transition-state theory on HSE06-D3(BJ)//r²SCAN+rVV10 gives the reaction [C6H5N]H* + Hf(NMe2)4 → [C6H5N]Hf(NMe2)3* + HNMe2 (Hf(NMe2)4 = tetrakis(dimethylamido)hafnium) at a full inhibitor layer of aniline (bound by aniline → C6H6N* + H*; 1.4 per nm²) on dried amorphous SiO2, with strained, exposed Si and 1.4 free OH per nm² (1.45 nm² cell, gas at 10 Pa) (remark: not checked against measurements; a higher saddle may lie on the way; an unconfirmed saddle; one patch of a glass that a learned potential made; the slab has a lower form; with estimated vibrations) a log10 of the site-normalised net rate (s⁻¹) at 150 °C, parallel reactions not considered of -4.6, a log10 of the site-normalised net rate (s⁻¹) at 250 °C, parallel reactions not considered of -2.9 and a log10 of the site-normalised net rate (s⁻¹) at 350 °C, parallel reactions not considered of -3.2. r²SCAN+rVV10 gives HfCl4 adsorbed on a full inhibitor layer of octylphosphonic acid (bound by OctPO3H2 + NH2* → PC8H18O3* + NH3; 4.3 per nm²) on amorphous Si3N4 with 4.3 NH2 and 4.3 NH per nm² (1.16 nm² cell) (remark: not checked against measurements; one patch of a glass that a learned potential made; the slab has a lower form) an energy of molecular adsorption, with negative values meaning bound of -0.44 eV. RPBE//r²SCAN+rVV10 predicts that H2 adsorbed on TiN(111), with a full layer of O in the places of the next N, and H on one O in three, carrying the product of O-H* + Ru(dmbd)(CO)3 → O-Ru(CO)3(dmbd·H)* (0.93 nm² cell) (remark: not checked against measurements; includes a rearrangement of the surface) has an energy of molecular adsorption, with negative values meaning bound of -0.49 eV. transition-state theory on r²SCAN+rVV10 gives the reaction CoCp2 → C10H9Co* + H* (by C-H scission; CoCp2 = bis(cyclopentadienyl)cobalt) at a full inhibitor layer of aniline (bound by aniline → C6H6N* + ½ H2; 1.9 per nm²), less one molecule per cell, on clean Ru(0001) (cell footprint 1.57 nm², gas pressure set to 10 Pa) (remark: not checked against measurements; assumes that the H is carried off; with estimated vibrations) a log10 of the site-normalised net rate (s⁻¹) at 150 °C, parallel reactions not considered of 4.3, a log10 of the site-normalised net rate (s⁻¹) at 250 °C, parallel reactions not considered of 4.2 and a log10 of the site-normalised net rate (s⁻¹) at 350 °C, parallel reactions not considered of 4.2. transition-state theory on rev-vdW-DF2//r²SCAN+rVV10 gives the reaction Si2H6 → SiH2(SiH3)* + H* on a-HfO₂ with an OH site density of 6.7 sites/nm² (cell footprint 1.19 nm², gas pressure set to 10 Pa) (remark: this method missed its lab check on sticking probabilities; a lower path may exist; one patch of a glass that a learned potential made; other bonds change too; the product can fall back, so it assumes a further step that takes 1 s; the saddle may be that of another motion; with estimated vibrations) a log10 of the site-normalised net rate (s⁻¹) at 150 °C, parallel reactions not considered of -14.7, a log10 of the site-normalised net rate (s⁻¹) at 250 °C, parallel reactions not considered of -14.5, a log10 of the site-normalised net rate (s⁻¹) at 350 °C, parallel reactions not considered of -14.3 and a log10 of the site-normalised net rate (s⁻¹) at 450 °C, parallel reactions not considered of -14.2. rev-vdW-DF2//r²SCAN+rVV10 gives the reaction [C6H13F3NSi]* + Hf(NMe2)4 → NMe2* + [C6H13F3NSi]Hf(NMe2)3* (Hf(NMe2)4 = tetrakis(dimethylamido)hafnium) at a full inhibitor layer of (dimethylamino)dimethyl(3,3,3-trifluoropropyl)silane (bound by SiMe2(C2H4CF3)(NMe2) → SiC6H13NF3* + CH3*; 1.3 per nm²) on clean W(110) (slab cell with a surface area of 1.48 nm²) (remark: not checked against measurements; other bonds change too; the reference layer relaxed to a lower form) a ΔE, separated reactants → adsorbed products of -0.28 eV. transition-state theory on optB88-vdW//r²SCAN+rVV10 (no better than guessing on published processes) gives the initial uptake of Hf(NO3)4 with no inhibitor on native CoOx, as wurtzite CoO(0001) with 5.7 bridging OH per nm², versus non-crystalline SiO₂ with 4.1 OH per nm² (precursor supplied at 10 Pa) (remark: r2SCAN+rVV10 missed its lab check on sticking probabilities; first steps on ideal surfaces, not a film's selectivity; one patch of a glass that a learned potential made; the slab has a lower form; this approach missed its lab check on selectivity; this method nearly closes the oxide's gap; uptake on oxidised Co may be too high) an orders of magnitude in uptake-rate ratio, oxidized Co over SiO₂, at 250 °C of 2.4 and an orders of magnitude in uptake-rate ratio, oxidized Co over SiO₂, at 350 °C of 3.0. transition-state theory on HSE06-D3(BJ)//r²SCAN+rVV10 gives the reaction Ru(EtCp)* + H2 → RuH* + EtCpH on amorphous MoO3 with 4.1 OH per nm² (a model of molybdenum's native oxide), carrying the product of O-H* + Ru(EtCp)(dmpd) → O-Ru(EtCp)* + Hdmpd (cell footprint 1.46 nm², gas pressure set to 10 Pa) (remark: not checked against measurements; from a constrained structure, not a true saddle; one patch of a glass that a learned potential made; the precursor's own reaction is doubtful; with estimated vibrations) a log10 of the site-normalised net rate (s⁻¹) at 150 °C, parallel reactions not considered of -24.2, a log10 of the site-normalised net rate (s⁻¹) at 250 °C, parallel reactions not considered of -18.1, a log10 of the site-normalised net rate (s⁻¹) at 350 °C, parallel reactions not considered of -14.0 and a log10 of the site-normalised net rate (s⁻¹) at 450 °C, parallel reactions not considered of -11.0. transition-state theory on r²SCAN+rVV10 (no better than guessing on published processes) gives the initial uptake of (2,4-dimethylpentadienyl)(ethylcyclopentadienyl)ruthenium with no inhibitor on bare Ru(0001) vs. a-Ta₂O₅ (4.7 OH/nm²) (precursor supplied at 10 Pa) (remark: this method missed its lab check on sticking probabilities; first steps on ideal surfaces, not a film's selectivity; one patch of a glass that a learned potential made; the slab has a lower form; this approach missed its lab check on selectivity; uptake on Ru(0001) may be too high; uptake on Ta2O5 may be too low) a log10 of the uptake rate ratio of Ru(0001) to Ta₂O₅ at 250 °C of 8.2 and a log10 of the uptake rate ratio of Ru(0001) to Ta₂O₅ at 350 °C of 6.7. transition-state theory on HSE06-D3(BJ)//r²SCAN+rVV10 predicts that the reaction Ru(dmbd)(CO)2* + H2 → Ru(dmbd)(CO)(H2)* + CO on hydroxylated monoclinic ZrO2(-111), with 4.5 bridging OH per nm², carrying the product of Ru(dmbd)(CO)3 → Ru(dmbd)(CO)2* + CO (cell footprint 1.33 nm², gas pressure set to 10 Pa) (remark: not checked against measurements) has a log10 of the site-normalised net rate (s⁻¹) at 150 °C, parallel reactions not considered of -17.0, a log10 of the site-normalised net rate (s⁻¹) at 250 °C, parallel reactions not considered of -13.0, a log10 of the site-normalised net rate (s⁻¹) at 350 °C, parallel reactions not considered of -10.3 and a log10 of the site-normalised net rate (s⁻¹) at 450 °C, parallel reactions not considered of -8.3. optB88-vdW//r²SCAN+rVV10 gives the reaction MoF4(μ-O)* + H2 → MoHF3(μ-O)* + HF on Si(100)-(2×1), with one H on each dimer atom, carrying the product of MoOF4 → MoOF4* (with new covalent bonds, with further changes of bonds) (slab cell with a surface area of 1.18 nm²) (remark: not checked against measurements; other bonds change too; the precursor's own reaction is doubtful) a ΔE, separated reactants → adsorbed products of 0.42 eV, a ΔE_rxn (separated reactants → separated products) of 0.74 eV and a byproduct desorption energy, E_des of 0.31 eV. r²SCAN+rVV10 gives the reaction Ru(dmpd)* + H2 → RuH(dmpd)* + H* (with that H on an atom that held the fragment) on a-Ta₂O₅:OH (4.7 per nm²) with O-Ru(dmpd)* from the O-H* + Ru(dmpd)2 → O-Ru(dmpd)* + Hdmpd step (slab cell with a surface area of 1.27 nm²) (remark: not checked against measurements; a lower path may exist; an unconfirmed saddle; one patch of a glass that a learned potential made; the precursor's own reaction is doubtful; the slab has a lower form) a ΔETS (vs. separated reactants) of 0.68 eV. ωB97M-V//r²SCAN+rVV10 predicts that the reaction Ru(dmbd)(CO)3 → Ru(dmbd)(CO)2* + CO (Ru(dmbd)(CO)3 = tricarbonyl(2,3-dimethylbutadiene)ruthenium) on amorphous Si2N2O with 1.7 NH2, 3.4 OH and 3.4 NH per nm² (1.18 nm² cell) (remark: r2SCAN+rVV10 missed its lab check on barriers; its edge-sharing tetrahedra may be unusually reactive; one patch of a glass that a learned potential made; the slab has a lower form) has an activation energy Ea referenced to the adsorbed state of 1.77 eV and a ΔETS (vs. separated reactants) of 0.88 eV. transition-state theory on optB88-vdW//r²SCAN+rVV10 gives the reaction O-[C6H11]* + Hf(NMe2)4 → O-Hf(NMe2)3* + [C6H11]NMe2* (Hf(NMe2)4 = tetrakis(dimethylamido)hafnium) at a full inhibitor layer of 3-hexyne (bound by hexyne + H* → C6H11*; 2.8 per nm²) on OH-covered wurtzite CoO(0001) (5.7 bridging OH/nm²) as a model for the native oxide on Co (cell footprint 1.40 nm², gas pressure set to 10 Pa) (remark: not checked against measurements; from a constrained structure, not a true saddle; other bonds change too; the final products' energy is unknown; this method nearly closes the oxide's gap; with estimated vibrations) a log10 of the site-normalised net rate (s⁻¹) at 150 °C, parallel reactions not considered of -42.8, a log10 of the site-normalised net rate (s⁻¹) at 250 °C, parallel reactions not considered of -35.7 and a log10 of the site-normalised net rate (s⁻¹) at 350 °C, parallel reactions not considered of -30.8. transition-state theory on rev-vdW-DF2//r²SCAN+rVV10 (no better than guessing on published processes) gives the initial uptake of MoOCl4 with no inhibitor on bare Pt(111) versus amorphous SiO2 with 4.1 OH per nm² (precursor at 10 Pa) (remark: this method missed its lab check on sticking probabilities; first steps on ideal surfaces, not a film's selectivity; one patch of a glass that a learned potential made; the slab has a lower form; this approach missed its lab check on selectivity; uptake on Pt(111) may be too high) a log10 of the uptake rate ratio of Pt(111) to SiO₂ at 250 °C of 2.3. transition-state theory on rev-vdW-DF2//r²SCAN+rVV10 gives the reaction O-H* + Hf(NMe2)4 → O-Hf(NMe2)3* + HNMe2 (Hf(NMe2)4 = tetrakis(dimethylamido)hafnium) at a full inhibitor layer of 3-hexyne (bound by hexyne → C6H10*; 0.6 per nm²) on amorphous RuO₂ film on Ru(0001) bearing 3.8 OH/nm² (model of the native oxide on Ru) (cell footprint 1.57 nm², gas pressure set to 10 Pa) (remark: not checked against measurements; an unconfirmed saddle; its electronic state is in doubt; one patch of a glass that a learned potential made; the separated products may be too high; with estimated vibrations) a log10 of the site-normalised net rate (s⁻¹) at 150 °C, parallel reactions not considered of 4.1, a log10 of the site-normalised net rate (s⁻¹) at 250 °C, parallel reactions not considered of 4.1 and a log10 of the site-normalised net rate (s⁻¹) at 350 °C, parallel reactions not considered of 4.0. transition-state theory on r²SCAN+rVV10 predicts that the reaction O-H* + MoCl5 → O-MoCl4* + HCl at a full inhibitor layer of benzoic acid (bound by PhCOOH + OH* → C7H5O2* + H2O; 4.5 per nm²), less one molecule per cell, on a-Al₂O₃ with an OH site density of 7.2 sites/nm² (cell footprint 1.11 nm², gas pressure set to 10 Pa) (remark: not checked against measurements; an unconfirmed saddle; one patch of a glass that a learned potential made; other bonds change too; the slab has a lower form; with estimated vibrations) has a log10 of the site-normalised net rate (s⁻¹) at 250 °C, parallel reactions not considered of -1.1, a log10 of the site-normalised net rate (s⁻¹) at 400 °C, parallel reactions not considered of -1.2 and a log10 of the site-normalised net rate (s⁻¹) at 550 °C, parallel reactions not considered of -1.2. transition-state theory on rev-vdW-DF2//r²SCAN+rVV10 predicts that the reaction CoCp(CO)2 → Co(C5H5)(CO)* + CO* (CoCp(CO)2 = dicarbonyl(cyclopentadienyl)cobalt) on clean Co(0001) (cell footprint 0.84 nm², gas pressure set to 10 Pa) (remark: this method missed its lab check on sticking probabilities; with estimated vibrations) has an Arrhenius Ea of the reaction from the adsorbed state at 250 °C of 0.14 eV, a log10 of the rate constant from the adsorbed state in s⁻¹ at 250 °C of 11.9, a decadic logarithm of the reverse reaction rate constant, k in s⁻¹, at 250 °C of 8.7 and a log10 of the reaction probability per impingement at T = 250 °C of 0.0. ωB97M-V//r²SCAN+rVV10 predicts that the reaction C4H10O3P* + H2O → BuPO3H2 + OH* at a full inhibitor layer of butylphosphonic acid (bound by BuPO3H2 + OH* → PC4H10O3* + H2O; 1.4 per nm²) on native oxide of tungsten, modeled as amorphous WO₃ with 4.1 OH per nm² (slab cell with a surface area of 1.46 nm²) (remark: r2SCAN+rVV10 missed its lab check on layers' densities and losses; an approximate top, which may be no true saddle; an unconfirmed saddle; one patch of a glass that a learned potential made) has an activation energy Ea referenced to the adsorbed state of 1.96 eV and a ΔETS (vs. separated reactants) of 1.40 eV. transition-state theory on rev-vdW-DF2//r²SCAN+rVV10 predicts that Mo(CO)6 adsorbed on a full inhibitor layer of octylphosphonic acid (bound by OctPO3H2 → PC8H18O3* + ½ H2; 5.9 per nm²) on clean Mo(110) (cell footprint 1.54 nm², gas pressure set to 10 Pa) (remark: not checked against measurements; with estimated vibrations) has a log10(equilibrium coverage) of the molecularly adsorbed species at 250 °C, as a fraction of sites and with reactions neglected of -10.4. transition-state theory on optB88-vdW//r²SCAN+rVV10 (no better than guessing on published processes) gives the initial uptake of Si3H8 with no inhibitor on bare Si0.5Ge0.5(100), with buckled dimers (p(2×2)) versus amorphous SiO2 with 4.1 OH per nm² (precursor supplied at 10 Pa) (remark: r2SCAN+rVV10 missed its lab check on sticking probabilities; first steps on ideal surfaces, not a film's selectivity; one patch of a glass that a learned potential made; the limits are for a further step that takes 1 s or no time; the slab has a lower form; this approach missed its lab check on selectivity) a lower bound on log10 of the ratio of the uptake rate on bare SiGe to that on SiO₂ at 500 °C of 5.8, a lower bound on log10 of the ratio of the uptake rate on bare SiGe to that on SiO₂ at 600 °C of 3.8, an upper bound of the log10 uptake rate on bare SiGe relative to SiO₂ at 500 °C of 7.0 and an upper bound of the log10 uptake rate on bare SiGe relative to SiO₂ at 600 °C of 6.2. transition-state theory on r²SCAN+rVV10 gives the reaction Ru(chd)(CO)3 → Ru(chd)(CO)2* + CO* (Ru(chd)(CO)3 = tricarbonyl(1,3-cyclohexadiene)ruthenium) at a full inhibitor layer of 3-hexyne (bound by hexyne → C6H9* + ½ H2; 2.7 per nm²) on clean Cu(111) (cell footprint 1.48 nm², gas pressure set to 10 Pa) (remark: not checked against measurements; with estimated vibrations) an Arrhenius Ea of the reaction from the adsorbed state at 250 °C of 1.55 eV, a log10(ν / s⁻¹) of the reaction out of the adsorbed state at 250 °C of 12.5, a log10 of the rate constant from the adsorbed state in s⁻¹ at 250 °C of -2.5, a decadic logarithm of the reverse reaction rate constant, k in s⁻¹, at 250 °C of 2.6 and a log10 of the gross forward rate per site in s⁻¹ at 250 °C, not corrected for the reverse reaction of -12.4. r²SCAN+rVV10 predicts that an inhibitor layer of pyridine (bound by pyridine → C5H4N* + ½ H2) on bare cubic-phase TaN(100) with a distortion (0.6 molecules per nm² in a 1.54 nm² surface cell) (remark: its electronic state is in doubt; r2SCAN+rVV10's magnetism here may be an artefact) has a vacuum level relative to the Fermi level, E_vac − EF of 3.06 eV. HSE06-D3(BJ)//r²SCAN+rVV10 gives the reaction HfCp(NMe2)3 → Hf(C5H5)(NMe2)2* + NMe2* (HfCp(NMe2)3 = (cyclopentadienyl)tris(dimethylamido)hafnium) on hydroxylated hexagonal La₂O₃(0001) (10.0 OH/nm²) (slab cell with a surface area of 1.20 nm²) (remark: not checked against measurements; the slab has a lower form; the surface has many forms, and lower ones may exist) a ΔE, separated reactants → adsorbed products of -2.38 eV.